DFT results

Formula  Space group  Case  Method  Remark  Result
hydroxylated monoclinic HfO2 (-111) facet with 2.3 terminal OH and 2.3 μ-OH groups per nm²  -  C atom (bonded to 3 H and C; 1.9 Å above the adsorbate-free surface's top heavy atom) of intact adsorbed ZnEt2, coverage 0.76 × 10¹⁴ cm⁻²  r2SCAN on r2SCAN+rVV10 geometries  -  Bader charge of C (ground state) 0.10 e; Bader charge of C (with the core hole, counting its charge) -1.07 e; adsorbate's gain of Bader electrons with the core hole (which overstates the charge transfer) 0.14
amorphous SiO2 with 4.1 Si-CH3 per nm²  -  C atom (in a molecule with no bond to the surface; bonded to 2 O and C) of intact adsorbed CF3COOH, coverage 0.69 per nm²  r2SCAN on r2SCAN+rVV10 geometries  one small patch, and a learned potential made the glass; less sure, as electrons probably drifted into a level that the hole pulls down  Bader charge of C (with the core hole, counting its charge) 0.59 e; adsorbate's gain of Bader electrons with the core hole (which overstates the charge transfer) 0.10
bare, unpassivated (110) RuAl  -  C atom (in CH3; bonded to 3 H, and to Al and 2 Ru of the surface) of reacted Pt(MeCp)Me3 (split into C8H12Pt (on Al and Ru), CH3 (on Al and Ru) and H (on Ru)), coverage 1.00 × 10¹⁴ cm⁻²  r2SCAN on r2SCAN+rVV10 geometries  other products may be lower  Bader charge of C (ground state) -0.64 e; Bader charge of C (with the core hole, counting its charge) -1.30 e; adsorbate's gain of Bader electrons with the core hole (which overstates the charge transfer) 0.68
clean Ru(0001)  -  C atom (bonded to H and 2 C; one of 2 alike) of intact adsorbed MgCp2, coverage 0.99 × 10¹⁴ cm⁻²  r2SCAN on r2SCAN+rVV10 geometries  partly dissociated, with a bond stretched by over 18%  Bader charge of C (ground state) -0.12 e; Bader charge of C (with the core hole, counting its charge) -1.26 e; adsorbate's gain of Bader electrons with the core hole (which overstates the charge transfer) 0.78
(0001) face of beta-Si3N4 bearing 6.0 NH2 and 6.0 NH species per square nanometre  -  C atom (bonded to 3 H and C; one of 3 alike) of intact adsorbed AlEt3, coverage 0.67 × 10¹⁴ cm⁻²  r2SCAN on r2SCAN+rVV10 geometries  -  Bader charge of C (ground state) 0.04 e; Bader charge of C (with the core hole, counting its charge) -1.08 e; adsorbate's gain of Bader electrons with the core hole (which overstates the charge transfer) 0.06; range of the initial-state C 1s shifts over the like atoms (highest less lowest) 0.17 eV
4H-SiC  P63mc  N on C's site next to a vacancy of C, 4H polytype, charge -1, on the C site with 4 Si at 1.89 Å and the C site with 4 Si at 1.88 to 1.90 Å, atom: C with 4 Si at 1.84 to 1.89 Å, 3.2 Å from the defect  r²SCAN  -  Bader charge of C (ground state) -2.76 e; change in the Bader charge of C (from the perfect crystal) -0.03 e
Si(100)-(2×1), with one OH and one H on each dimer, and every OH on the same side of the row  -  C atom (in C3H6O2; bonded to 3 H and C) of reacted EtCOOH (inserted into a surface Si-Si bond), coverage 0.85 per nm²  r2SCAN on r2SCAN+rVV10 geometries  other products may be lower  Bader charge of C (ground state) -0.06 e; Bader charge of C (with the core hole, counting its charge) -1.10 e; adsorbate's gain of Bader electrons with the core hole (which overstates the charge transfer) 0.16
clean Cu(111)  -  C atom (in C6H6N; bonded to H and 2 C, and to Cu of the surface) of the adsorbed product of the step aniline → NHPh* + H* (aniline dissociates at a bond to H), coverage 1.14 × 10¹⁴ cm⁻²  r2SCAN on r2SCAN+rVV10 geometries  the product may have lower forms  Bader charge of C (ground state) -0.06 e; Bader charge of C (with the core hole, counting its charge) -1.28 e; adsorbate's gain of Bader electrons with the core hole (which overstates the charge transfer) 0.61